Simulation summary

[PET-OMat-S (machine-learned potential)] Cd2ScZn (No. 216): lowest optical phonon at the zone centre (negative if imaginary) = 108.8 cm⁻¹
[PBE0] Cd2SSe (No. 186): theoretical smallest direct gap = 2.319 eV
[DFT (PBEsol)] ZrRu3Si2 (No. 191): density of states within about 0.2 eV of the Fermi level = 0.739 states/eV per atom, shear modulus (Hill average) = 109.3 GPa, Young's modulus (Hill average) = 282.5 GPa, elastic constant C11 = 346.3 GPa, elastic constant C12 = 131.4 GPa, elastic constant C13 = 176.8 GPa
[DFT (PBEsol)] HfTi3CN3 (Pm-3m): density = 7.775 g/cm³, mean distance to the nearest neighbour = 2.157 Å, lattice constant a = 4.315 Å, mean distance from the Ti site to its 6 nearest neighbours = 2.157 Å